Simulation summary

Compound & Symmetry & System & Functional & Remark & Result \\
\hline
pyrochlore La2Ti2O7 & Fd-3m & +2% biaxial strain in the (001) plane, other dimensions held & MACE-MPA-0 (machine-learned potential) & - & energy difference ΔE with respect to the unstrained lattice 12.92 meV/atom; mean biaxial stress (tension positive) 7.574 GPa \\
Pt$_2$GeSi & P2$_1$/m & under biaxial strain of +1.5% in the (010) plane, other dimensions fixed & PET-OMat-S (machine-learned potential) & - & energy difference ΔE with respect to the unstrained lattice 6.851 meV/atom; mean biaxial stress (tension positive) 4.324 GPa \\
In3GaP4 & P-4m2 & -0.8% biaxial strain in the (001) plane & GGA-PBE & - & energy difference ΔE with respect to the unstrained lattice 0.972 meV/atom; mean biaxial stress (tension positive) -0.763 GPa \\
GaAlPSb & Pmm2 & +2.25% shear strain between [010] and [001] & GGA-PBEsol & - & energy difference ΔE with respect to the unstrained lattice 1.735 meV/atom; stress in shear 1.021 GPa \\
Si$_3$Ge$_3$N$_8$ & Pm & (001) in-plane biaxial strain of -0.75% & MACE-MPA-0 (machine-learned potential) & - & energy difference ΔE with respect to the unstrained lattice 1.591 meV/atom; mean biaxial stress (tension positive) -2.971 GPa \\
LiRbF$_2$ & C2/c & +1.6% strain applied along the [100] axis & MACE-MPA-0 (machine-learned potential) & - & energy difference ΔE with respect to the unstrained lattice 0.594 meV/atom; uniaxial stress σ (positive in tension) 0.698 GPa \\
MoWO$_6$ & - & two-dimensional (2D) nanosheet, -1.2% uniaxial strain along the shortest lattice vector & GGA-PBE & - & energy difference ΔE with respect to the unstrained lattice 1.429 meV/atom; uniaxial membrane stress (negative in compression) -1.864 N/m \\
SnGe$_5$N$_8$ & Pm & (001) in-plane biaxial strain of -3.6% & PET-MAD-S 1.6 (machine-learned potential) & - & energy difference ΔE with respect to the unstrained lattice 31.53 meV/atom; mean biaxial stress (tension positive) -11.30 GPa \\
TaBiBa$_2$O$_6$ & R$\bar{3}$ & -1% strain applied along the [0001] axis & optB88-vdW & - & energy difference ΔE with respect to the unstrained lattice 0.661 meV/atom; uniaxial stress σ (positive in tension) -1.361 GPa \\
4H-SiC & P6$_3$mc & -0.5% strain applied along the [0001] axis & GGA-PBEsol & - & energy difference ΔE with respect to the unstrained lattice 0.473 meV/atom; uniaxial stress σ (positive in tension) -2.695 GPa \\
Zr$_2$SnCGe$_2$ & I$\bar{4}$m2 & (001) in-plane biaxial strain of -1.5% & GGA-PBEsol & doubtful & energy difference ΔE with respect to the unstrained lattice 2.221 meV/atom \\
AlScO$_3$ & R3c & (0001) in-plane biaxial strain of +2% & rigid-ion Morse (force field) & - & energy difference ΔE with respect to the unstrained lattice 11.66 meV/atom; mean biaxial stress (tension positive) 9.087 GPa \\
NbInBa$_2$O$_6$ & P4/mmm & (001) in-plane biaxial strain of +3% & SevenNet-l3i5 (machine-learned potential) & - & energy difference ΔE with respect to the unstrained lattice 22.01 meV/atom; mean biaxial stress (tension positive) 7.463 GPa \\
half-Heusler SnPtTi & F$\bar{4}$3m & (001) in-plane biaxial strain of -3% & r²SCAN & - & energy difference ΔE with respect to the unstrained lattice 24.91 meV/atom; mean biaxial stress (tension positive) -6.561 GPa \\
MoWS$_2$Se$_2$ & P$\bar{6}$m2 & under biaxial strain of +3% in the (0001) plane, other dimensions fixed & PBE+D3(BJ) & - & energy difference ΔE with respect to the unstrained lattice 24.85 meV/atom; mean biaxial stress (tension positive) 6.988 GPa \\
PbSb$_2$Te$_4$ & R$\bar{3}$m & under biaxial strain of +4.5% in the (0001) plane, other dimensions fixed & rev-vdW-DF2 & - & energy difference ΔE with respect to the unstrained lattice 34.32 meV/atom; mean biaxial stress (tension positive) 3.321 GPa \\